First-principles data

Q: What does r2SCAN give for Ag₂F₄Mg in Cmmm?
A: The splitting of the top two valence bands is 0.13 eV.

Task: estimate the r2SCAN+rVV10 result for C24H20AsI in I-4.
Answer: splitting of the top two valence bands 0.00 eV

Task: estimate the r2SCAN+rVV10 result for Ca2PbSnCl8 in P2/m.
Answer: splitting of the top two valence bands 0.70 eV

Q: What does r2SCAN+rVV10 give for C16H20O2P2 in P21/c?
A: The splitting of the top two valence bands is 0.00 eV.

Q: What does r2SCAN give for Ba₃In₂O₅Se in P4/mmm?
A: The splitting of the top two valence bands is 0.00 eV.

Task: estimate the r2SCAN result for Bi₂Fr₂O₅ in P1.
Answer: splitting of the top two valence bands 0.46 eV

Q: What does r2SCAN give for KTlF3 in P-1?
A: The splitting of the top two valence bands is 1.56 eV.

Q: What does r2SCAN+rVV10 give for C8H13I2NO in P21?
A: The splitting of the top two valence bands is 0.00 eV.

Q: What does r2SCAN give for KCN in Cc?
A: The splitting of the top two valence bands is 0.00 eV.

Task: estimate the r2SCAN result for Ba₃NaO₆Pa in R3̄c.
Answer: splitting of the top two valence bands 0.00 eV

Q: What does r2SCAN give for GaLi₄S₈Sc₃ in R3̄m?
A: The splitting of the top two valence bands is 0.00 eV.

Q: What does r2SCAN give for BaF₆RbRh in F4̄3m?
A: The splitting of the top two valence bands is 0.00 eV.